Computed values

At the RPBE level, trigonal ordered Hf0.5Zr0.5S2 (P-3m1) shows a calculated band gap of 0.8 eV.

At the DFT (PBEsol) level, L12 Fe3Pt (Pm-3m) shows a lattice constant a of 3.672 Å, a density of 12.16 g/cm³ and a mean distance to the nearest neighbour of 2.596 Å. Experiment gives it a = 3.76 Å (cP4).

At the PET-OMAD-S+D3(BJ) (machine-learned potential) level, AgBiO2 (Pmc21) (+2% biaxial strain in the (001) plane) (remark: doubtful: it relaxed to a cell whose proportions differ from the given one's by over 8%) shows an energy relative to the unstrained cell of 3.512 meV/atom and a mean in-plane stress, positive in tension of 1.796 GPa.

According to AM05, Mg10GeBi (C2) (+2.4% biaxial strain in the (001) plane, other dimensions held) has a density of states within about 0.4 eV of the Fermi level of 0.444 states/eV per atom and a mean in-plane stress, positive in tension of 2.021 GPa.

According to DFT (PBE), orthorhombic TaTiSi2 (Cmmm) (remark: without LO-TO splitting) has a top optical phonon of 374 cm-1.

At the GFN1-xTB (tight binding) level, a sheet of C (+1.6% biaxial strain in its plane) shows a lowest optical phonon at the zone centre (negative if imaginary) of 783.5 cm⁻¹.

According to DFT (PBE), tetragonal Bi2MnAlO6 (P4/mmm) (at a pressure of 8 GPa) has a density of states within about 0.2 eV of the Fermi level of 0.183 states/eV per atom, a spin polarisation near the Fermi level of -15.90 % and a largest spin moment on one atom of 3.266 μB.

According to DFT-LDA, CdHgSe2 (P-4m2) (-4.5% biaxial strain in the (001) plane, other dimensions held) (remark: without LO-TO splitting) has a top optical phonon of 227 cm-1.

At the MACE-MPA-0 (machine-learned potential) level, monoclinic PtCo2Pd5 (Pm) shows a volume of 14 Å³/atom.

According to rSCAN, tetragonal ordered W0.5Mo0.5Se3 (P4mm) (remark: doubtful: it includes the strain energy of another functional's geometry) has an energy of formation of 0.1 eV/atom.

At the PET-OMat-S (machine-learned potential) level, PbAl2S4 (Cccm) (-2% biaxial strain in the (001) plane) shows an energy relative to the unstrained cell of 5.262 meV/atom and a mean in-plane stress, positive in tension of -1.827 GPa.

At the GW (G0W0 from PBE) level, orthorhombic Ga4Al2P5As (Pmm2) shows a calculated band gap of 2.0 eV.

At the DFT (r2SCAN) level, tetragonal ordered ZrGe0.5Si0.5O4 (I-4) (remark: doubtful) shows a mean electron mass of 1.91 m_e.

According to PET-OMAD-S (machine-learned potential), monoclinic MgAu2SnSe4 (C2/m) has a volume of 23 Å³/atom.

According to DFT (PBEsol), monoclinic Nb3WO8 (P2/m) (uniaxial [010] strain of -1%) has a density of states within about 0.4 eV of the Fermi level of 0.422 states/eV per atom and a uniaxial stress, positive in tension of -3.038 GPa.

At the optB88-vdW level, tetragonal SnZnO2 (P4mm) shows a mean electron mass of 0.34 m_e.

At the DFT (PBEsol) level, rhombohedral AlBNSb (R3m) (remark: without LO-TO splitting) shows a top optical phonon of 806 cm-1.

According to RPBE, monoclinic Ag3Cu9Sn4 (Pm) has an energy of formation of 0.1 eV/atom.

At the SCAN level, hexagonal Fe7Ru (P-6m2) (at a pressure of 8 GPa) (remark: doubtful) shows a density of states within about 0.2 eV of the Fermi level of 1.014 states/eV per atom.

According to SCAN, AgCoO2 (P4/mmm) (at 4 GPa) (remark: not the ground state) has a net moment of 0.8 μB/atom.

At the DFT (PBE) level, rhombohedral BaNb2P2O11 (R-3m) (remark: doubtful) shows a hole mass (harmonic mean over directions) of 1.539 m_e.

According to r2SCANh, InGaTe2 (P-6m2) (+1.6% biaxial strain in the (0001) plane) has a calculated band gap of 0.7 eV.

According to DFT (r2SCAN), rhombohedral Ti3HfCN3 (R3m) (biaxially strained by +4.5% in the (0001) plane) has a strain normal to the (0001) plane of -2.681 %.

At the DFT (r2SCAN) level, trigonal ordered Hg0.5Zn0.5S0.5Se0.5 (P3m1) (remark: without LO-TO splitting) shows a top optical phonon of 317 cm-1.